{"formula": "a Σ5(210) grain boundary in Cu with S in hole 1, in a 5-fold cell", "xc": "r2SCAN", "ΔE_seg per defect [eV]": -0.95, "excess volume per unit grain boundary area [Å]": 0.517, "RA product [fΩ m²]": 0.3201}
{"formula": "(20-21) grain boundary in ruthenium with sulfur occupying interstitial position 2", "xc": "PET-MAD (a learned potential)", "ΔE_seg per defect [eV]": 0.0184, "excess volume per unit grain boundary area [Å]": 0.588}
{"formula": "Σ17(334) molybdenum grain boundary with sulfur atoms occupying interstices 1 and 3", "xc": "r2SCAN", "ΔE_seg per defect [eV]": -2.45, "GB energy [J/m²]": -0.669, "excess volume per unit grain boundary area [Å]": 0.981, "RA product [fΩ m²]": 1.334}
{"formula": "Σ = 7 (123) CSL boundary in copper with C inserted at interstitial position 1 and a second C in place of the tightly packed Cu atom", "xc": "r²SCAN (on a learned potential's structure, mesh ang: 32)", "ΔE_seg per defect [eV]": -1.20, "GB energy [J/m²]": -0.635}